Computed values

At the RPBE//rev-vdW-DF2 level, the reaction Ru(tmm)(CO)3* → Ru(CH2C(CH)CH2)(CO)3* + H* on Ru(0001) precovered with 3.8 NH per nm² (1.59 nm² cell, tmm: trimethylenemethane) shows an energy of the transition state relative to the gas-phase reactant of 0.14 eV and an energy of the transition state less that on the clean surface, both relative to the gas of 0.62 eV. According to r²SCAN+rVV10//rev-vdW-DF2, the reaction BH3* → BH2* + H* on Mo(110) precovered with 10.7 F per nm² (1.12 nm² cell) (remark: the same calculation in rev-vdW-DF2 missed its lab check on clean surfaces' barriers; the layer has a lower arrangement that the search missed; the layer rearranges into a higher form than its reference, and a lower one may exist; any barrier to entering the layer is left out) has an energy of the transition state relative to the gas-phase reactant of -2.58 eV.